First-principles data

Task: estimate the scalar-relativistic r²SCAN result for an isolated Cr⁰–Os⁰ atom pair (lowest-lying state found, taken as positive with the positive pole at Os).
Answer: μ at 1.3 Å separation -0.17 D, μ at 1.4 Å separation -0.19 D, μ at 1.5 Å separation -0.21 D, μ at 1.6 Å separation -1.44 D, μ at 1.8 Å separation -0.94 D and μ at 2 Å separation -1.65 D

Q: What does ωB97M-V without VV10//ωB97X-D3(BJ) give for gaseous PdH2 (name: palladium dihydride) (remark: a species has a lower, rearranged form)?
A: The permanent dipole moment (PDM) is 1.27 D.

Task: estimate the scalar-relativistic r²SCAN result for an isolated pair of neutral Be and Kr atoms (lowest electronic state found, positive if the Kr end is positive).
Answer: μ at 1.4 Å separation 6.39 D, μ at 1.5 Å separation 6.40 D, μ at 1.6 Å separation 6.32 D, μ at 1.8 Å separation 5.84 D, μ at 2 Å separation 4.99 D and μ at 2.2 Å separation 3.98 D

Q: What does ωB97M-V without VV10//ωB97X-D3(BJ) give for gaseous TaCl2(OH) (name: dichloro(hydroxo)tantalum) (remark: a ground state's spin is unsure; spin-contaminated)?
A: The permanent dipole moment (PDM) is 2.80 D.

Task: estimate the PBE0-D3(BJ) result for gaseous BCl2(O2CH).
Answer: dipole moment of the molecule, μ 1.80 D, HOMO level -9.03 eV, computed ΔE_HOMO-LUMO 7.40 eV, vibrational zero-point energy 80.9 kJ mol⁻¹, S°_298 350 J/(mol K) and harmonic frequency of the mode with the highest IR intensity 1272 cm^-1

Q: What does PBE0-D3(BJ) give for gaseous Zr(GeH3)(NMe2)3?
A: The dipole moment of the molecule, μ is 4.47 D, the HOMO level is -6.18 eV, the computed ΔE_HOMO-LUMO is 5.71 eV, the vibrational zero-point energy is 699.8 kJ mol⁻¹, the S°_298 is 591 J/(mol K) and the harmonic frequency of the mode with the highest IR intensity is 2041 cm^-1.

Q: What does ωB97X-D3(BJ) give for gaseous Mo(SiH3)2Cp(CO)(NO)?
A: The electric dipole magnitude is 4.22 D.

Task: estimate the PBE0-D3(BJ) result for gaseous CuCp(NCMe) (NCMe: acetonitrile).
Answer: dipole moment of the molecule, μ 7.48 D, HOMO level -5.16 eV, computed ΔE_HOMO-LUMO 4.50 eV, vibrational zero-point energy 340.9 kJ mol⁻¹, S°_298 401 J/(mol K) and harmonic frequency of the mode with the highest IR intensity 780 cm^-1

Q: What does scalar-relativistic r²SCAN give for an isolated Y⁰–Lu⁰ atom pair (lowest-lying state found, taken as positive with the positive pole at Lu)?
A: The μ at 0.35 Å separation is -1.98 D, the μ at 0.4 Å separation is -0.23 D, the μ at 0.45 Å separation is 2.88 D, the μ at 0.5 Å separation is -0.38 D, the μ at 0.6 Å separation is -1.88 D and the μ at 0.7 Å separation is -2.00 D.

Q: What does PBE0-D3(BJ) give for gaseous TaO(OMe)3?
A: The dipole moment of the molecule, μ is 1.30 D, the HOMO level is -8.19 eV, the computed ΔE_HOMO-LUMO is 7.88 eV, the vibrational zero-point energy is 337.1 kJ mol⁻¹, the S°_298 is 466 J/(mol K) and the harmonic frequency of the mode with the highest IR intensity is 1165 cm^-1.

Q: What does ωB97M-V without VV10//ωB97X-D3(BJ) give for gaseous GeCl3(OEt) (name: trichloro(ethoxy)germane)?
A: The permanent dipole moment (PDM) is 1.87 D.

Task: estimate the PBE0-D3(BJ) result for gaseous AlH3.
Answer: dipole moment of the molecule, μ 0.00 D, HOMO level -8.57 eV, computed ΔE_HOMO-LUMO 6.80 eV, vibrational zero-point energy 48.1 kJ mol⁻¹, S°_298 208 J/(mol K) and harmonic frequency of the mode with the highest IR intensity 1927 cm^-1

Q: What does PBE0-D3(BJ) give for gaseous InCl2(acac) (acac: acetylacetonato)?
A: The dipole moment of the molecule, μ is 6.13 D, the HOMO level is -7.66 eV, the computed ΔE_HOMO-LUMO is 5.48 eV, the vibrational zero-point energy is 302.0 kJ mol⁻¹, the S°_298 is 476 J/(mol K) and the harmonic frequency of the mode with the highest IR intensity is 1642 cm^-1.

Task: estimate the ωB97M-V without VV10//ωB97X-D3(BJ) result for gaseous W(CO)4(CNMe) (name: tetracarbonyl(methyl isocyanide)tungsten).
Answer: permanent dipole moment (PDM) 7.70 D

Task: estimate the scalar-relativistic r²SCAN result for an isolated Ba⁰–Tl⁰ atom pair (lowest-lying state found, taken as positive with the positive pole at Tl).
Answer: μ at 2.6 Å separation -3.07 D and μ at 2.8 Å separation -4.03 D

Q: What does PBE0-D3(BJ) give for gaseous SnMe3(iPr-amd) (iPr-amd: N,N'-diisopropylacetamidinato)?
A: The dipole moment of the molecule, μ is 2.12 D, the HOMO level is -5.84 eV, the computed ΔE_HOMO-LUMO is 5.52 eV, the vibrational zero-point energy is 925.7 kJ mol⁻¹, the S°_298 is 630 J/(mol K) and the harmonic frequency of the mode with the highest IR intensity is 1656 cm^-1.